First-principles data

Formula  Case  Functional  Remark  Result
RuCl(CO)3 on Al/Ru-terminated RuAl(110)  -  rev-vdW-DF2  -  net Bader charge on the adsorbate -2.52 e; work function change on adsorption (one adsorbate per 1.01 nm²) 0.55 eV; highest harmonic wavenumber of the adsorbate 1504 cm-1
bilayer of α-In2Se3-type Al2Te3 (fourfold side down) midway between AbBcA BaAcB and AbBcA CbBaC stacking  atomic planes listed from the bottom, A/B/C for anions and a/b/c for cations  DFT (LDA)  not checked against measurements; rough, as the gap is nearly or fully closed  energy relative to AbBcA BaAcB stacking 21.48 meV per unit cell; interlayer spacing between the facing atomic planes 3.462 Å; electrostatic potential step (vacuum above minus below) -2061.3 mV
SiO2 on Si0.75Ge0.25(001) with the in-plane lattice parameter of the Si0.75Ge0.25 fixed to that of Si  Si dangling bond (backed by two Si and one Ge, a centre of the Pb family) near the interface, 0.9 Å into the Si0.75Ge0.25 from interface 1, total charge 0, reaction: Si-H + H2S → Si-SH + H2  DFT-r2SCAN  one path at one site in one model; the reactants have a lower arrangement; not checked against measurements  forward barrier 1.15 eV
GaAs  tungsten at an interstitial site (W_i), M_tot = 3 μ_B at q = +3, M_tot = 2 μ_B at q = +2  DFT-HSE06  from an extrapolated curve; such barriers missed their lab check, and real ones can be far lower  classical capture barrier from the configuration-coordinate curves (electron capture at charge +3) 1.69 eV